Calculated properties

1. Ta3WS8, sheet: GGA-PBEsol (remark: doubtful: it includes the strain energy of another functional's geometry) enthalpy of mixing from the two-dimensional end members TaS₂ and WS₂ of the same structure type 7.530 meV/atom